Simulation summary

Ti3Co7 [No. 12] by LAK -> theoretical band gap Eg 0.00 eV
B2 strontium sulphide, P = 3 GPa by HSE06 hybrid DFT -> theoretical band gap Eg 2.61 eV; vs experiment: SrS (face-centred cubic, Fm-3m) at ambient pressure: band gap = 4.3 eV
monoclinic barium bismuth oxide [No. 12], uniaxial [001] strain of -1.5% by SCAN+rVV10 -> theoretical band gap Eg 0.36 eV
Pb3CdS2Se2 [No. 160], -2.25% (11-20) biaxial strain by GW (G0W0 from r²SCAN) -> theoretical band gap Eg 0.96 eV
Ni2CuAl3 [No. 156], in the Ni2AgAl3 lattice by GGA-PBEsol -> theoretical band gap Eg 0.00 eV
Mg2Sc6O [No. 225], P = 4.5 GPa by r2SCAN meta-GGA -> theoretical band gap Eg 0.00 eV
Nb2Mo5 [No. 139], +1.6% uniaxial deformation along [110], cell otherwise fixed by HSE06 hybrid DFT -> theoretical band gap Eg 0.00 eV
Bi2WO6 (BWO) [No. 41], -1% (100) biaxial strain by DD-RSH-CAM -> theoretical band gap Eg 4.06 eV